La3TaO7 [P-1] (at 300 K) was studied in r²SCAN, where its lattice thermal conductivity within one 100 nm grain (a) equals 2.5 W/(m K), its lattice thermal conductivity within one 100 nm grain (b) equals 2.2 W/(m K) and its lattice thermal conductivity within one 100 nm grain (c) equals 3.5 W/(m K).
T′-Pr<sub>2</sub>CuO<sub>4</sub> [I4/mmm] was studied in r²SCAN, where its rms displacement along one axis at 298 K (Pr) equals 0.068 Å, its rms displacement along one axis at 298 K (Cu) equals 0.069 Å and its rms displacement along one axis at 298 K (O) equals 0.083 Å.